Crystal & Functional & Nearest-neighbour distance to Al at the saddle point for the most facile hop [angstrom] & Saddle-point height over the outermost atom of the clean surface, lowest-energy hopping path [angstrom] & Bader partial charge at the lowest-barrier hop's transition state [e] & Size of the adatom's Hirshfeld spin moment at the activated state of the easiest hop [μ_B] \\
\hline
C monomer on Al(110) & r2SCAN+rVV10 & 1.97 & 0.13 & -3.08 & 0.00 \\